Computed values

Calculations on Pd₂SeTe (P6̄m2) with PET-OMAD-S (machine-learned potential) yield a lowest optical phonon at the zone centre (negative if imaginary) of 84.44 cm⁻¹.